DFT results

At the PET-OMAD-S (machine-learned potential) level, ordered Hf₀.₅Zr₀.₅N (space group P4/mmm, No. 123) (remark: without LO-TO splitting) shows a highest zone-center phonon of 525 cm⁻¹.